| Crystal | Space group | System | Functional | Near-Fermi-level density of states (DOS, window half-width ≈ 0.4 eV) [states/eV per atom] |
|---|---|---|---|---|
| SrCu2AsSb | P4/nmm | Sn-on-Sb substitution, on 1 of 8 sublattice sites | HSE06 | 0.290 |